Calculations on Li4Th3Sn4 (space group Immm, No. 71) with r²SCAN yield a Fermi-level density of states g(E_F) in the presence of SOC of 0.39 per eV per atom. With r²SCAN, we obtain for SrPd7Sn2P2 (space group C2/m) a Fermi-level density of states g(E_F) in the presence of SOC of 0.40 per eV per atom. With r²SCAN, we obtain for Pu5Si3 (space group I4/mcm, No. 140) a Fermi-level density of states g(E_F) in the presence of SOC of 1.65 per eV per atom. Calculations on Ca8Au2Al (space group C2/m, No. 12) with r²SCAN yield a Fermi-level density of states g(E_F) in the presence of SOC of 0.59 per eV per atom. Calculations on CoPd2Pt9 (space group P4/mmm, No. 123) with r²SCAN yield a Fermi-level density of states g(E_F) in the presence of SOC of 1.28 per eV per atom. Calculations on PdPt6Zn (space group P4/mmm, No. 123) with r²SCAN yield a Fermi-level density of states g(E_F) in the presence of SOC of 1.03 per eV per atom. With r²SCAN, we obtain for LaAu4Al (space group Cmmm, No. 65) a Fermi-level density of states g(E_F) in the presence of SOC of 0.43 per eV per atom. Calculations on Hf5Au3 (space group P4/mmm, No. 123) with r²SCAN yield a Fermi-level density of states g(E_F) in the presence of SOC of 0.57 per eV per atom. With r²SCAN, we obtain for HfAu8Zn2 (space group C2/m, No. 12) a Fermi-level density of states g(E_F) in the presence of SOC of 0.28 per eV per atom. Calculations on RhIr4Al5 (space group P4/mmm, No. 123) with r²SCAN yield a Fermi-level density of states g(E_F) in the presence of SOC of 0.19 per eV per atom and a binding energy per atom relative to free atoms (SOC included) of 5.92 eV/atom. With r²SCAN, we obtain for Ta2V3Ru (space group R-3m, No. 166) a Fermi-level density of states g(E_F) in the presence of SOC of 0.70 per eV per atom and a binding energy per atom relative to free atoms (SOC included) of 6.16 eV/atom. With r²SCAN, we obtain for La3Au4Zn7 (space group C2/m, No. 12) a Fermi-level density of states g(E_F) in the presence of SOC of 0.48 per eV per atom. Calculations on PtTi6N4 (space group Cmcm, No. 63) with r²SCAN yield a Fermi-level density of states g(E_F) in the presence of SOC of 0.45 per eV per atom and a binding energy per atom relative to free atoms (SOC included) of 6.40 eV/atom. Calculations on ScRh4Sn2 (space group R-3m, No. 166) with r²SCAN yield a Fermi-level density of states g(E_F) in the presence of SOC of 0.26 per eV per atom. With r²SCAN, we obtain for YbNiIr (space group Imma, No. 74) a Fermi-level density of states g(E_F) in the presence of SOC of 2.83 per eV per atom. With r²SCAN, we obtain for LaMgPt (space group P21/m) a Fermi-level density of states g(E_F) in the presence of SOC of 0.66 per eV per atom and a binding energy per atom relative to free atoms (SOC included) of 4.51 eV/atom. Calculations on BaCaAuTe3 (space group Cmcm, No. 63) with r²SCAN+rVV10 yield a Fermi-level density of states g(E_F) in the presence of SOC of 0.52 per eV per atom. Calculations on La2PtSe (space group P63/mmc) with r²SCAN+rVV10 yield a Fermi-level density of states g(E_F) in the presence of SOC of 0.27 per eV per atom. Calculations on MgNi2Sn2 (space group Pmmn) with r²SCAN yield a Fermi-level density of states g(E_F) in the presence of SOC of 0.38 per eV per atom. Calculations on Sc4SnS2 (space group Cmcm, No. 63) with r²SCAN yield a Fermi-level density of states g(E_F) in the presence of SOC of 0.61 per eV per atom. Calculations on Tl3Pb2PuTe6 (space group C2/m) with r²SCAN+rVV10 yield a Fermi-level density of states g(E_F) in the presence of SOC of 0.51 per eV per atom. Calculations on Au5GeBi (space group P4/mmm, No. 123) with r²SCAN yield a Fermi-level density of states g(E_F) in the presence of SOC of 0.46 per eV per atom. With r²SCAN, we obtain for BaAu4Al8Ge (space group P4mm) a Fermi-level density of states g(E_F) in the presence of SOC of 0.27 per eV per atom. With r²SCAN+rVV10, we obtain for Cu2Te3 (space group C2/m, No. 12) a Fermi-level density of states g(E_F) in the presence of SOC of 0.38 per eV per atom.